Calculations on Ag$_{2}$HgSiTe$_{4}$ (P$\bar{4}$2m) with r2SCAN with spin-orbit coupling yield an electronic band gap (r2SCAN meta-GGA, SOC included) of 0.08 eV and a non-trivial energy gap calculated with r2SCAN of 0.00 eV.
Calculations on RaPoO$_{3}$ (R3c) with r2SCAN with spin-orbit coupling yield an electronic band gap (r2SCAN meta-GGA, SOC included) of 0.72 eV.
With r2SCAN with spin-orbit coupling, we obtain for LuBeAlC2 (P3m1) an electronic band gap (r2SCAN meta-GGA, SOC included) of 0.62 eV.
With r2SCAN with spin-orbit coupling, we obtain for TeSe$_{2}$ (P$\bar{3}$m1) an electronic band gap (r2SCAN meta-GGA, SOC included) of 0.14 eV.
Calculations on SrAg$_{4}$Bi$_{2}$ (R$\bar{3}$m) with r2SCAN with spin-orbit coupling yield an electronic band gap (r2SCAN meta-GGA, SOC included) of 0.00 eV and a non-trivial energy gap calculated with r2SCAN of 0.00 eV.
Calculations on TlInBr2 (Fm-3m) with r2SCAN with spin-orbit coupling yield an electronic band gap (r2SCAN meta-GGA, SOC included) of 1.21 eV.
Calculations on tetragonal thallium indium selenide with r2SCAN with spin-orbit coupling yield an electronic band gap (r2SCAN meta-GGA, SOC included) of 0.73 eV and a non-trivial energy gap calculated with r2SCAN of 0.00 eV.
Calculations on ilmenite silver bismuthate with r2SCAN with spin-orbit coupling yield an electronic band gap (r2SCAN meta-GGA, SOC included) of 0.00 eV.